DFT results

r2SCAN gives the (10-12) surface of Sr2CoTaO6 (space group P63/mmc) (no spin) a surface energy σ of 1.87 J/m2.